{"compound": "CaAuAs", "space_group": "I4₁md", "method": "r²SCAN", "shear modulus [GPa]": 21, "Young's modulus [GPa]": 57}
{"compound": "Li₂Si₂O₅", "space_group": "I222", "observed": "Li2Si2O5 (amorphous): shear modulus = 30 GPa, Young's modulus = 81.1 GPa", "method": "r²SCAN", "shear modulus [GPa]": 56, "Young's modulus [GPa]": 140}
{"compound": "NbW9", "space_group": "P4/mmm", "method": "r²SCAN", "shear modulus [GPa]": 148, "Young's modulus [GPa]": 382}
{"compound": "GdCr₂B₆", "space_group": "Immm", "method": "r²SCAN", "shear modulus [GPa]": 191, "Young's modulus [GPa]": 452}
{"compound": "CdGa₄Sb₄S", "space_group": "R3m", "method": "r2SCAN+rVV10", "shear modulus [GPa]": 31, "Young's modulus [GPa]": 78}
{"compound": "HfCo₃BeB", "space_group": "P6/mmm", "method": "r²SCAN", "shear modulus [GPa]": 133, "Young's modulus [GPa]": 333}
{"compound": "NaAlH₄", "space_group": "I4₁/a", "method": "GGA-PBE", "shear modulus [GPa]": 12.1, "Young's modulus [GPa]": 30}
{"compound": "BiZnPd₂O₆", "space_group": "Cccm", "method": "r2SCAN+rVV10", "shear modulus [GPa]": 67, "Young's modulus [GPa]": 179}
{"compound": "KLi2BaTe4", "space_group": "I4mm", "method": "r²SCAN", "shear modulus [GPa]": 15, "Young's modulus [GPa]": 37}
{"compound": "OsSbTe", "space_group": "P2₁/c", "method": "r²SCAN", "shear modulus [GPa]": 90, "Young's modulus [GPa]": 220}
{"compound": "LuPS", "space_group": "P2₁/m", "method": "r²SCAN", "shear modulus [GPa]": 61, "Young's modulus [GPa]": 149}
{"compound": "V₄IrPtB₄", "space_group": "Pmmm", "system": "spin polarization neglected", "method": "r²SCAN", "shear modulus [GPa]": 108, "Young's modulus [GPa]": 286}
{"compound": "MgNi₃B₂", "space_group": "P6₂22", "method": "GGA-PBE", "shear modulus [GPa]": 87, "Young's modulus [GPa]": 226}
{"compound": "ScFe₂Si₂", "space_group": "I4/mmm", "system": "spin polarization neglected", "method": "r²SCAN", "shear modulus [GPa]": 77.8, "Young's modulus [GPa]": 202}
{"compound": "Ti₂Cd₃C", "space_group": "P6₃/mmc", "method": "r²SCAN", "shear modulus [GPa]": 52, "Young's modulus [GPa]": 132}
{"compound": "fergusonite LaNbO₄", "space_group": "C2/c", "method": "r²SCAN", "shear modulus [GPa]": 39, "Young's modulus [GPa]": 104}
{"compound": "RbS", "space_group": "P-62m", "method": "r2SCAN+rVV10", "shear modulus [GPa]": 8, "Young's modulus [GPa]": 22}
{"compound": "Ti₂SiC MAX phase", "method": "r²SCAN", "shear modulus [GPa]": 128, "Young's modulus [GPa]": 308}
{"compound": "Heusler Ba₂HgPb", "method": "r2SCAN+rVV10", "shear modulus [GPa]": 19, "Young's modulus [GPa]": 47}
{"compound": "LiEuSb", "space_group": "P6₃/mmc", "method": "r²SCAN", "shear modulus [GPa]": 25.2, "Young's modulus [GPa]": 61}
{"compound": "Zr₂Ga₃", "space_group": "Fdd2", "method": "r²SCAN", "shear modulus [GPa]": 75, "Young's modulus [GPa]": 186}
{"compound": "K₂S₂O₅", "space_group": "P2₁/m", "method": "r2SCAN+rVV10", "shear modulus [GPa]": 13, "Young's modulus [GPa]": 34}
{"compound": "C49 ZrSi₂", "observed": "Young's modulus = 268 GPa (293 K)", "method": "GGA-PBE", "shear modulus [GPa]": 95.2, "Young's modulus [GPa]": 228}
{"compound": "Sc₃CNCl₂", "space_group": "R3m", "method": "r2SCAN+rVV10", "shear modulus [GPa]": 37, "Young's modulus [GPa]": 94}
{"compound": "TiCoP", "space_group": "Pnma", "method": "r²SCAN", "shear modulus [GPa]": 141.9, "Young's modulus [GPa]": 352}
{"compound": "LaLuAg₂Au₂", "space_group": "Imm2", "method": "r²SCAN", "shear modulus [GPa]": 13, "Young's modulus [GPa]": 38}
{"compound": "RuOsVO₆", "space_group": "P4₂nm", "method": "r²SCAN", "shear modulus [GPa]": 108, "Young's modulus [GPa]": 286}
{"compound": "Na₂(NO₂)(NO₃)", "space_group": "P1", "method": "r²SCAN", "shear modulus [GPa]": 8.3}
{"compound": "La₃TiVN₆", "space_group": "I4mm", "system": "spin polarization neglected", "method": "GGA-PBE", "shear modulus [GPa]": 68, "Young's modulus [GPa]": 177}
{"compound": "HfCu₂Si₂", "space_group": "I4/mmm", "method": "r²SCAN", "shear modulus [GPa]": 71.2, "Young's modulus [GPa]": 186}
{"compound": "Rh₂AsSe₃", "space_group": "P2₁", "method": "r2SCAN+rVV10", "shear modulus [GPa]": 72, "Young's modulus [GPa]": 184}
{"compound": "ReIrB₂", "space_group": "P6̄m2", "method": "r²SCAN", "shear modulus [GPa]": 172.8, "Young's modulus [GPa]": 445}